Computed values

Compound  System  Functional  Remark  C 1s BE (vs. E_vac of the adsorbate-free surface, one-point calibration to experiment) [eV]
bare monoclinic ZrO2(-111)  C atom (bonded to 3 H and In; C-In 2.19 Å) of intact adsorbed InMe3, coverage 0.75 per nm²  r2SCAN ΔSCF on r2SCAN+rVV10 geometries  its lab check passed, but had no case like this  288.52